A neutral O vacancy in YRuPO (P4/nmm) (32-atom cell) was studied in HSE06, where its near-Fermi-level density of states (DOS, window half-width ≈ 0.4 eV) equals 0.174 states/eV per atom. Within SevenNet-0 (machine-learned potential), neutral V_Co (6-fold site) in Zr4Co7Ge6 (Im-3m, cubic) (34-atom cell, from the pure elements) is found to have a defect formation energy of 0.55 eV.